the aqueous oxidation of the Ge-H bond of Ge(GeH3)F2-H (a cluster model of germanium) by peracetic acid, 3 further explicit waters, etchant at 1 mol/L, one-step oxidation by r²SCAN-D4/SMD//B3LYP-D4 (remark: this method missed its lab check; the change with temperature is unreliable; B3LYP-D4 and ωB97M-V disagree, so the saddle may be misplaced; ωB97M-V's barriers for Ge and SiGe are far above those from measured etch rates) → log10(k_Eyring/s⁻¹) per bond at 80 °C with 1 mol/L etchant 1.7